DFT results

We ran DFT-r2SCAN on AsCu$_3$S$_4$ in Pmn2$_1$ and found that its bulk modulus is 82 GPa.
When O$_6$Sn$_2$Zr in Pbcn is calculated with DFT-r2SCAN, the bulk modulus is 189 GPa.